First-principles data

## Al3 Os2 [I4/mmm, no. 139], antisite mixing between the sublattices, long-range order parameter 0.00, where 1 is ordered and 0 random, begun with parallel moments
DFT-PBEsol results
remark: the lattice partly rebuilt itself on relaxing; a cell changed shape, which a film might not allow
typical Os–Os NN distance: 2.71 Å
typical nearest-neighbor distance from Os to Al: 2.51 Å
typical Al–Al NN distance: 2.61 Å